First-principles data

Sc4CoCu2Zn (space group No. 166) by DFT (r2SCAN) -> Weiss constant θ 109 K
GeBi2Te4 on BiTeI by HSE06 with a spin-orbit shift (remark: unreliable, as it has next to no gap) -> calculated band gap E_g of BiTeI 0.974 eV, calculated band gap E_g of GeBi2Te4 0.532 eV
PbAu3O6 (space group No. 12) by DFT (r2SCAN) -> ΔE_hull 49 meV per atom, cohesive energy 3.42 eV per atom, total DOS at the Fermi energy 0.09 per eV per atom, bare electronic specific heat coefficient γ 2.0 mJ/(mol K²), density 10.07 g/cm3, DFT+SOC formation energy -0.400 eV per atom
CdS(10-10) (P6_3mc)/CrGeTe3(0001) (R-3) by r2SCAN+rVV10 with HSE06 band edges (remark: this method missed its lab check) -> CBM of CdS relative to CrGeTe3 0.76 eV
Sr2IrIn6 (space group No. 164), Ir-193 Moessbauer spectrometry by DFT (r2SCAN) -> quadrupole splitting (QS) at the Ir site -1.16 mm/s, zz component of the Ir electric-field-gradient tensor in its principal axis system -7.53 ×10²¹ V/m², η of the EFG at Ir 0.00
NbCoIrZn (space group No. 216) by r2SCAN + spin-orbit coupling -> MAE per unit volume -0.45 MJ/m³, MAE -0.16 meV per magnetic atom
Mg2SnSiN4 (space group No. 121) by DFT (r2SCAN) -> powder SHG coefficient 0.39 pm/V, largest nonlinear optical coefficient d with fundamental and second harmonic polarised in the same direction 0.53 pm/V, Miller coefficient 0.006 pm/V
Ag2PbCuF8 (space group No. 2) by r2SCAN shifted to the HSE06 gap -> refractive index n (λ = 589 nm) 3.66
La2IrPdP2 (space group No. 187) by DFT (r2SCAN) -> Ir NQCC (absolute value) 714 MHz, Ir NQR frequency ν_NQR (highest line) 357 MHz
IrSbS4 (space group No. 12), Ir-193 Moessbauer spectrometry by r2SCAN+rVV10 -> quadrupole splitting (QS) at the Ir site -0.89 mm/s, zz component of the Ir electric-field-gradient tensor in its principal axis system -5.11 ×10²¹ V/m², η of the EFG at Ir 0.92
Mg4NiPt5 (space group No. 123) by r2SCAN + spin-orbit coupling -> local orbital moment on Ni for spin quantisation along the c axis 0.060 μ_B, Ni orbital magnetic moment (spin quantization axis along [110]) 0.074 μ_B
monoclinic Ba2TiO4, K replacing Ba, 4e (0.31, 0.16, 0.07), under optimal growth conditions for forming this defect by r2SCAN with HSE06 band edges -> energy of formation for net charge +1 with the electron chemical potential at the VBM 0.43 eV